Computed values

freestanding (001)-oriented HfO₂ thin film 6 cation layers thick, cut from the ferroelectric orthorhombic Pca2_1 phase, cerium substituted for hafnium in the surface cation layer on the positive polar side, 1 per 52 Å² (1×2) cell, each cell with 2 OH⁻ added on the positive side and 2 H⁺ on the negative, polar axis along c by r2SCAN+rVV10 (remark: this method missed its lab check; includes a lasting rearrangement of the host with the dopants in the middle) → segregation energy from the film's middle (negative if favorable) -0.916 eV per Ce